Crystal; System; Functional; Remark; Quadrupole coupling C_Q of ⁷¹Ga [MHz]; Field-gradient asymmetry η
amorphous InGaZnO4 with a low mass density of 5.53 g cm⁻³; "Ga atom (neighbours O at 1.85, 1.88 and 1.88 Å; H at 1.55 Å; nearest metal Zn at 3.09 Å; 1.55 Å from the defect) at an O vacancy holding one H (charge -1; as H on metal; the missing O was bonded to 1 Ga and 2 Zn; nearest metals Ga at 1.6 Å, Zn at 2.4 Å, Zn at 2.8 Å, Zn at 3.3 Å and Ga at 3.3 Å)"; HSE06 on r2SCAN geometries; "such values missed their lab check; a learned potential made the glass; metals trap two of the electrons, and in HSE06 such forms are almost never as stable as charge +1"; -25.6; 0.05